Computed values

Formula & Space group & System & Method & Remark & Result \\
\hline
Fe3Al & Fm-3m & Sc substituting for Fe (next to 4 Al and 4 Fe), 1 in 24 & DFT (PBEsol) & - & unit cell dimension a 5.706 Å; average bond length at the dopant site (8 nearest neighbors) 2.580 Å; relative change in volume per atom 2.360 % \\
rhombohedral Sn3Si5C6Ge2 & R3m, #160 & N incorporated on the C sublattice (N(C)) (site 3 of 6), doped with 5.56% nitrogen & r²SCAN+rVV10 & doubtful: the cells may differ in a second way, such as a distortion that only some of them made, so their differences needn't come from the stated change & density of states within about 0.4 eV of the Fermi energy 0.139 states/eV per atom \\